Computed values

We ran r2SCAN on Zr₆CoZn₂ (space group P6̄2m) and found that its real part of the dielectric function at 633 nm is -1.3 and its ε2 at 633 nm is 25.

We ran r2SCAN on HfTi₂NiCu₂Al₃ (space group Amm2) and found that its Fermi-level DOS projected onto Hf 5d orbitals (per eV per Hf atom) is 0.59, its Fermi-level DOS projected onto Ti 3d orbitals (per eV per Ti atom) is 0.95, its Fermi-level DOS projected onto Ni 3d orbitals (per eV per Ni atom) is 0.20, its Fermi-level DOS projected onto Cu 3d orbitals (per eV per Cu atom) is 0.13 and its Fermi-level DOS projected onto Al 3p orbitals (per eV per Al atom) is 0.19.

When Y₂MoTe₃O₁₂ (space group Pnma) is calculated with r2SCAN+rVV10 shifted to the HSE06 gap, the index of refraction for a-polarized light (589 nm) is 2.07, the b-axis refractive index at 589 nm is 2.24 and the refractive index for 589 nm light polarised parallel to the c-axis is 2.16.

We ran r2SCAN on NbRhCu (space group I4mm) and found that its Im ε_inter at ħω = 3 eV is 21 and its Im ε_inter at ħω = 5 eV is 12.

When Sr2Pb2Cu3CmO8 (space group P2/m) is calculated with r2SCAN, the NN Cu–O separation is 1.85 Å, the NN Pb–O separation is 2.16 Å, the closest curium–oxygen separation is 2.46 Å and the NN Sr–O separation is 2.59 Å.

We ran r2SCAN+rVV10 on AgAsS₃ (space group Pnma) and found that its mean Ag Bader volume is 23.5 Å^3, its mean As Bader volume is 23.1 Å^3 and its mean S Bader volume is 25.0 Å^3.

We ran r2SCAN on NdPtIn (space group P-62m) and found that its DOS at EF with SOC is 0.75 per eV per atom.

We ran r2SCAN+rVV10 on Ag(HF₂)₂ (space group Fddd) and found that its zz component of the F electric-field-gradient tensor in its principal axis system is 14.6 ×10²¹ V/m² and its F quadrupolar asymmetry parameter ηQ is 0.55.